Simulation summary

compound, symmetry, functional, electron mean free path λ (300 K) [nm]
MoBe2, Fd-3m, "phonons alone in PBEsol, at 300 K", 15.0